compound; space group; method; result
V2PdPt5; Pbam; r2SCAN; density of states at the Fermi level with spin-orbit coupling 0.89 per eV per atom
B2 Eu1 O6 Y1; R-3; r2SCAN; "conduction-band effective mass parallel to the ab plane 15 m₀; conduction-band effective mass along c 28 m₀"
Sc2Au8Ga; Immm; r2SCAN; ΔEf -0.5 eV atom⁻¹
La2YZrAs4; P2/m; r2SCAN+rVV10; resistivity–mean free path product along the worst axis 28.3 ×10⁻¹⁶ Ω m²
Ba1 F9 Fe2 Na1; P2_1/c; r2SCAN+U; "stiffness coefficient c44 19.6 GPa; stiffness coefficient c55 15.9 GPa; stiffness coefficient c66 24.8 GPa; stiffness coefficient c15 1.7 GPa; stiffness coefficient c25 -0.6 GPa; stiffness coefficient c35 4.1 GPa"
Ag2 Ir1 Na3 O6; C2/m; r2SCAN; "Ag 4d PDOS at EF (states/eV/Ag atom) 0.50; Ir 5d PDOS at EF (states/eV/Ir atom) 0.40; O 2p PDOS at EF (states/eV/O atom) 0.28"
Mg1 O6 Te1 W1; R3; r2SCAN+rVV10; "average QTAIM charge of Mg 1.76 e; average QTAIM charge of W 3.03 e; average QTAIM charge of Te 2.48 e; average QTAIM charge of O -1.21 e"
Br4 Cs1; P2_1/c; HSE06; "theoretical Eg (direct) 3.11 eV; theoretical Eg^SOC 3.03 eV"
FeNpO4; P21/c; HSE06; theoretical electronic band gap 1.3 eV
Pt1 Sn2 Y6; P-62m; r2SCAN; "per-atom electron population of the occupied Sn(5p) states 3.2; DOS-weighted average of E − EF over occupied Sn 5p states -2.00 eV"
SrNi2BiSb; P21/m; r2SCAN; "imaginary dielectric function ε2 (interband only) at 0.5 eV 74; imaginary dielectric function ε2 (interband only) at 0.75 eV 41; imaginary dielectric function ε2 (interband only) at 1 eV 28; imaginary dielectric function ε2 (interband only) at 1.25 eV 15; imaginary dielectric function ε2 (interband only) at 1.5 eV 12; imaginary dielectric function ε2 (interband only) at 2 eV 7.8"
C16H19BrO3; P-1; r2SCAN+rVV10 shifted to the HSE06 gap; "direct optical absorption onset E_onset at 1 μm⁻¹ 4.60 eV; theoretical E_onset − Eg 0.12 eV; direct optical absorption onset E_onset at 10 μm⁻¹ 4.67 eV; direct absorption coefficient at 589 nm 0.00 per μm; ideal solar cell efficiency for a 0.5 μm thick absorber with direct absorption only 0.0 %"